First-principles data

DFT-PBEsol gives Na2LiGaF6 (space group #225) a polycrystalline shear modulus in the Voigt-Reuss-Hill approximation of 32.47 GPa, an isotropic Young's modulus in the Voigt–Reuss–Hill (VRH) scheme of 82.11 GPa, a second-order elastic constant C11 of 99.12 GPa, a second-order elastic constant C12 of 37.60 GPa and a second-order elastic constant C44 of 33.66 GPa.

MACE-MPA-0 (machine-learned potential) gives K2O (space group #62) a polycrystalline shear modulus in the Voigt-Reuss-Hill approximation of 11.12 GPa, an isotropic Young's modulus in the Voigt–Reuss–Hill (VRH) scheme of 29.07 GPa, a Poisson's ratio from the Hill-averaged bulk and shear moduli of 0.307, a longitudinal sound speed in the polycrystalline material of 4.083 km/s, an isotropic aggregate VS of 2.155 km/s and a θD^el of 256.9 K.